Computed values

Formula & System & Method & Remark & ΔE$_{f}$ (charge -1) [eV] \\
\hline
interstitial Cl in amorphous In-Ga-Zn oxide (In:Ga:Zn = 1:1:2) & at a site where it rests at charge -1 as a chloride ion, with Cl bonded to In at 2.59 Å, Zn at 2.71 Å, In at 2.90 Å, Fermi level at the conduction band minimum, against ½Cl2 & HSE06 (relaxed in HSE06) & a learned potential made the glass; not checked against measurements; one site in one model & -1.27 \\